Computed values

| Crystal | Symmetry | Functional | Atomic volume [Å³/atom] |
|---|---|---|---|
| Fe6PdPt3 | P21/m | DFT (r2SCAN) | 13.6 |